Computed values

Formula; System; Theory; Remark; Result
the reaction HCN* → CH* + N* on Si-terminated NbSi2(10-12); -; r2SCAN+rVV10//rev-vdW-DF2; "not checked against measurements; the surface itself rearranges"; reaction energy with each species adsorbed separately -0.76 eV
bare Co(0001); "reaction Ru(tmm)(CO)3 → Ru(tmm)(CO)2* + CO* (Ru(tmm)(CO)3 = tricarbonyl(trimethylenemethane)ruthenium) at a full inhibitor layer of ethanol (bound by EtOH → C2H5O* + ½ H2; 5.4 per nm²), 1.47 nm² cell"; rev-vdW-DF2//r2SCAN+rVV10; "not checked against measurements; a spectator ligand has slipped on or left its metal; the inhibitors move aside, over an unknown barrier"; reaction energy to the adsorbed products, relative to the separated reactants 0.26 eV
the reaction Si2H6* → 2 SiH3* on Si-terminated C54-TiSi2(111) precovered with 3.7 N(CH3)2 per nm²; 1.36 nm² cell; RPBE//rev-vdW-DF2; "not checked against measurements; an adsorbed state may be short-lived; it may split as it lands"; reaction energy with each species adsorbed separately 0.97 eV
dissociation of adsorbed CH3C(CH3)OH into adsorbed CH3C(CH2)OH and H on Ru(0001); -; RPBE//rev-vdW-DF2; not checked against measurements; reaction energy with each species adsorbed separately -0.39 eV
Rh(CH2CHCH2)(CO)2* + O* → Rh(CH2CHCH2)(CO)* + CO2* step on the (211) surface of Rh; -; RPBE//rev-vdW-DF2; this method puts whole depositions too far uphill; reaction energy with each species adsorbed separately 0.57 eV
Mo(PF)F* dissociation into MoF* and PF* on Mo(110); -; optB88-vdW//rev-vdW-DF2; this method puts whole depositions too far uphill; reaction energy with each species adsorbed separately 0.15 eV
otherwise clean Si(001)-(2×1) with a Ge top layer; "reaction GeH2* → GeH* + H* (decomposition of an adsorbed fragment; the group's H moves to a surface Ge atom that is bonded to its site) bridging neighbouring atoms of two dimers in one row (Ge and Ge), cell cross-section 2.36 nm² parallel to the surface"; r2SCAN+rVV10; "not checked against measurements; the reference surface relaxed to a lower form"; "E_rxn 0.02 eV; ΔEr (product at best site found) -0.61 eV"
dissociation step *CH3NCH → *CH3N + *CH on the (100) facet of TiN terminated by both N and Ti; -; optB88-vdW//rev-vdW-DF2; not checked against measurements; reaction energy with each species adsorbed separately 1.21 eV
dissociation of adsorbed CH3CH2CH2CH3 into adsorbed CH3CH2CH2CH2 and H on Ir(211); -; r2SCAN+rVV10//rev-vdW-DF2; not checked against measurements; reaction energy with each species adsorbed separately -0.85 eV
the reaction Si(CH3)(OC(CF3)(CHC(CF3)(O)))* → SiOC(CF3)(CHC(CF3)(O))* + CH3* on Cu(111); -; rev-vdW-DF2; not checked against measurements; reaction energy with each species adsorbed separately 1.26 eV
amorphous HfO2 with 6.7 OH per nm²; "reaction O-[C6H11]* + Ru(EtCp)2 → O-Ru(EtCp)* + [C6H11]EtCp (Ru(EtCp)2 = bis(ethylcyclopentadienyl)ruthenium) at a full inhibitor layer of 3-hexyne (bound by hexyne + H* → C6H11*; 2.5 per nm²), 1.19 nm² cell"; ωB97M-V//r2SCAN+rVV10; "not checked against measurements; one patch of a glass that a learned potential made; the separated products may be too high"; overall reaction energy, separated reactants to separated products 2.87 eV
the reaction CH2OH* → HCHO* + H* on Ni-terminated δ-Ni2Si(100) (axes b < a < c); -; RPBE//rev-vdW-DF2; not checked against measurements; reaction energy with each species adsorbed separately -0.05 eV